Calculated properties

I substituting for Br in Rb2SeBr4 (I4/mmm) (1 in 16) was studied in PET-OMat-S (machine-learned potential), where its substitution energy equals 0.4 eV.

The (11-20) surface of BaAuZnIn (R3m) (4.5 Å film) was studied in PBEsol, where its density of states within about 0.2 eV of the Fermi level equals 0.586 states/eV per atom.